DFT results

r2SCAN meta-GGA gives an H atom (of a hydroxyl; nearest O at 0.979 and 2.01 Å; its O has Ga at 2.04 Å (which has 5 O), Zn at 2.08 Å (4 O)) at interstitial H (charge +1; as a hydroxyl; nearest metals Ga at 2.4 Å, Zn at 2.5 Å, Zn at 2.6 Å, Zn at 2.8 Å and Ga at 2.9 Å) in amorphous Ga-Zn mixed oxide with a molar Ga-to-Zn ratio of 1:2 (remark: such values missed their lab check, which had only other elements; a learned potential made the glass; includes a lasting rearrangement of the glass) a ²H QCC (C_Q) of 0.255 MHz and a quadrupole asymmetry parameter η of 0.07.
HSE06 on r2SCAN geometries gives an H atom (of a hydroxyl; nearest O at 0.996 and 1.65 Å; its O has Ga at 1.85 Å (which has 4 O), Zn at 1.97 Å (4 O)) at interstitial H (charge -1; as a hydroxyl; nearest metals Ga at 2.3 Å, Zn at 2.5 Å, Ga at 2.5 Å, Ga at 2.8 Å and Zn at 3.0 Å) in In-Ga-Zn oxide (amorphous, 1:1:2 metal atomic ratio) (remark: such values missed their lab check, which had only other elements; a learned potential made the glass; metals trap two of the electrons, and in HSE06 such forms are almost never as stable as charge +1; includes a lasting rearrangement of the glass) a ²H QCC (C_Q) of 0.199 MHz and a quadrupole asymmetry parameter η of 0.11.